DFT results

We ran GGA-PBE on Fe4CdB4Pb (Cmmm) (at 16 GPa) and found that its a-axis lattice constant is 2.907 angstrom, its length of lattice vector b is 12.43 angstrom, its lattice parameter c is 5.613 angstrom, its ρ_calc is 9.603 g/cm³, its average distance from each atom to its closest neighbor is 2.051 angstrom and its minimum first-shell coordination distance d_min of B is 1.711 angstrom.

We ran DFT-LDA on GePb2C3 (P3m1) and found that its density of electronic states g(E) within roughly 0.2 eV on either side of the Fermi level is 0.223 states/eV per atom.

When SnZn4SSe4 (C2/m) is calculated with optB88-vdW, the calculated band-gap energy is 0.00 eV.

When ZrTa2HfSi4 (Pmm2) ((001) in-plane biaxial strain of +2%, no out-of-plane cell relaxation) is calculated with r2SCAN meta-GGA, the average distance from each atom to its closest neighbor is 2.757 angstrom, the minimum first-shell coordination distance d_min of Si is 2.714 angstrom and the d_max from Si to its first coordination shell is 3.102 angstrom.